First-principles data

gamma-silicon nitride by DFT (PBE) (remark: doubtful: it includes the strain energy of another functional's geometry) -> total-energy difference E − E_I-43d 41.45 meV/atom